Calculated properties

crystal  space group  system  theory  result
CaCu2GeS4  I-42m, #121  -  PET-OMat-S+D3(BJ) (machine-learned potential)  bulk elastic modulus 60 GPa
Mg4Pt5Al  P4/mmm, #123  In dopant on an Al site, 1 in 4  BEEF-vdW  near-Fermi-level density of states (DOS, window half-width ≈ 0.4 eV) 0.251 states/eV per atom